Simulation summary

- ScSbSe2Te, neutral Se vacancy (next to 2 Sb and 1 Sc) in a sheet, 30-atom cell, from the pure elements: HSE06 (remark: doubtful: it includes the strain energy of another functional's geometry) formation energy 2.4 eV
- Y4SiGeS2 (space group I-4m2), (100) surface, 14.1 Å film: optB88-vdW (remark: doubtful: it includes the strain energy of another functional's geometry) surface energy 0.9 J/m²
- mcbirneyite (Cu$_{3}$V$_{2}$O$_{8}$), vanadium-site Cr, 1/4 substitution: LDA density of states within about 0.4 eV of the Fermi level 0.486 states/eV per atom, spin polarisation near the Fermi level -2.66 %, net spin moment of the cell 0.330 μB, largest spin moment on one atom 0.087 μB
- Mg$_{5}$SbZn$_{3}$S$_{9}$ (space group P1, No. 1), two dopants in close proximity: LDA (remark: doubtful: it includes the strain energy of another functional's geometry) interaction energy of the pair (negative for attraction) -1.407 eV
- (0001) 9R Li surface (space group R$\bar{3}$m, No. 166), film 14.9 angstroms in thickness: PET-MAD-S 1.6 (machine-learned potential) surface energy 0.5 J/m²
- antiperovskite Sr$_{3}$SnO (space group Pm$\bar{3}$m, No. 221), Sr-site Lu, Lu doping level: 16.7%: PBEsol calculated gap between filled and empty levels 0.000 eV
- Co$_{4}$AgSe$_{8}$ (space group F$\bar{4}$3m, No. 216): PBEsol formation energy -0.3 eV per atom
- Ca$_{2}$LaAg$_{2}$Ge$_{2}$, (11-20) film, approximately 11 Å thick, indexed in the ordered unit cell, with Cu on the outermost Ag sites: PBEsol work function 3.2 eV
- CaLa$_{3}$Fe$_{4}$O$_{12}$ (space group Pm, No. 6): PBEsol density of states within about 0.4 eV of the Fermi level 0.483 states/eV per atom, spin polarisation near the Fermi level -60.86 %, largest spin moment on one atom 2.547 μB
- HfSSe (space group P2$_{1}$/m, No. 11), sheet, 2L: MGGAC calculated smallest direct gap 1.351 eV
- In$_{3}$Al$_{2}$AsSb$_{4}$ (space group C2, No. 5), neutral In on the Sb site (next to 1 Al and 3 In), pure-element reservoirs, 30-atom supercell: N12 (remark: doubtful: it includes the strain energy of another functional's geometry) formation energy 1.9 eV
- W$_{2}$Mo$_{5}$CrN$_{8}$ (space group P3m1, No. 156): PET-OMat-S (machine-learned potential) bulk modulus 324 GPa